Simulation summary

r2SCAN gives SrVMnP2 in I-4m2, No. 119 (remark: doubtful) a density of states within about 0.2 eV of the Fermi level of 0.308 states/eV per atom, a spin polarisation near the Fermi level of -83.37 %, a largest spin moment on one atom of 3.591 μB and an orbital moment of the most magnetic element of 0.017 μB. PET-OMat-S (machine-learned potential) gives NaCaTlSi in F-43m, No. 216 a volume of 25.3 Å³/atom. r2SCAN predicts that Cs2AgBiCl6 double perovskite (-1.5% biaxial strain parallel to (001)) has a hole mass (harmonic mean over directions) of 0.403 m_e, an energy relative to the unstrained cell of 2.851 meV/atom and a mean in-plane stress, positive in tension of -0.892 GPa. LDA predicts that RaCrS2 in P4/nmm, No. 129 (AFM, alternating (100) planes) has a largest spin moment on one atom of 3.321 μB. GAM gives CaTcF6 in P312, No. 149 a formation energy of -2.66 eV/atom. MACE-MPA-0 (machine-learned potential) predicts that Hg2Sn2STe3 in Pmmm has a volume of 29.3 Å³/atom. PBEsol gives WIn8 in I4/mmm, No. 139 a formation energy of 0.32 eV/atom. HSE06 gives Ti7InN2 in Fm-3m, No. 225 a density of states within about 0.2 eV of the Fermi level of 0.882 states/eV per atom.